Simulation summary

## Rh2InAl [P4/mmm], interstitial H
r2SCAN results
H binding energy (one added atom): -0.75 eV
ΔV on adding one H atom: 4.4 Å^3
H-induced change in net cell magnetic moment (one atom added): 0.00 μB

## beta-HfNBr [R-3m]
HSE06 results
calculated E_gap: 2.79 eV

## NaAlTe2 [#33]
r²SCAN+rVV10 results
V/N: 31.6 Å3/atom

## Mg3MoO6 [#148]
HSEsol results
E_f: -2.51 eV per atom

## AlTaO4 [P2/c], (110) surface
r2SCAN results
γ_surf: 1.43 J/m2

## Cs8Ga27As19 [R3]
r²SCAN+rVV10 results
E_f: -0.45 eV per atom

## Sc3Bi2N2 [R-3m]
r²SCAN+D4 results
bulk modulus B: 66 GPa

## AgNbO3 [#99]
r²SCAN+rVV10 results
net magnetic moment μ: 0.00 μB/atom

## SrPt5Ge2 [Immm], interstitial H
r2SCAN results
H binding energy (one added atom): -0.06 eV
ΔV on adding one H atom: 4.1 Å^3
H-induced change in net cell magnetic moment (one atom added): 0.00 μB

## Ca4Zn2As2Te3 [P-3m1], (10-13) surface
r2SCAN results
γ_surf: 0.34 J/m2

## Pt31GeS32 [#8]
r²SCANh results
net magnetic moment μ: 0.00 μB/atom

## SrNiO2 [#15]
r2SCAN results
bulk modulus B: 71 GPa

## Sm3IrIn5 [#189]
r2SCAN results
crystallographic density D_x: 9.04 g/cc
energy relative to competing phases: -22 meV/atom
density of states at the Fermi level: 0.38 per eV per atom

## Cu2MnTi3Se8 [#166]
r2SCAN results
largest atom-resolved magnetic moment: 4.05 μB
volume magnetization μ_0M: 0.20 T
unsigned degree of spin polarisation at E_F: 86 %
lowest energy among non-FM spin configurations, referenced to FM: 67 meV per magnetic atom

## Ti3Cu2ZnGa6 [#139]
r²SCAN+rVV10 results
bulk modulus B: 124 GPa

## Mg8Ga11Sn8As27 [I-4], (100) surface
r2SCAN results
valence band maximum below the vacuum level: 5.05 eV

## ordered CoGa0.5Al0.5 [#225]
r2SCAN results
largest atom-resolved magnetic moment: 0.69 μB
volume magnetization μ_0M: 0.00 T
unsigned degree of spin polarisation at E_F: 0.00 %
lowest energy among non-FM spin configurations, referenced to FM: -33 meV per magnetic atom

## TmHfN2(10-14) surface [#166]
r2SCAN results
γ_surf: 1.51 J/m2

## Y2OsIr3(01-15) surface [#166]
r2SCAN results
γ_surf: 2.19 J/m2

## CsLa2AgTe4 [#14]
derived from HSE06, and from the study of doping limits (r²SCAN+rVV10, against HSE06's band edges) results
energy difference between the n-type and p-type doping limits: 0.52 eV

## TiGeO4 [#51]
r²SCAN+U results
crystallographic density D_x: 4.66 g/cc
energy relative to competing phases: 53 meV/atom

## Co2O3 [#12]
r²SCAN+U+rVV10 results
interlayer sliding barrier: 3.89 meV/Å²

## Se16O31 [#5]
r²SCAN+rVV10 results
V/N: 14.7 Å3/atom

## NaAc3CdO6 [#167]
r2SCAN results
net magnetic moment μ: 0.00 μB/atom